Calculated properties

compound  symmetry  case  functional  remark  reduction in lattice thermal conductivity at room temperature [%]  increase in inverse thermal conductivity at room temperature [m K/kW]
4H-SiC  P63mc  Bi on Si's site, 4H polytype, hexagonal (h) Si site, charge +1, no free-carrier scattering, 1e20 defects/cm³, averaged over directions  HSE06 (partly with r2SCAN force constants) + T-matrix and Boltzmann transport  the same calculation in r2SCAN missed its lab check on dopants that give free carriers; the defect's scattering is probably a little low; from a small supercell, whose images affect the defect strongly  71  5.1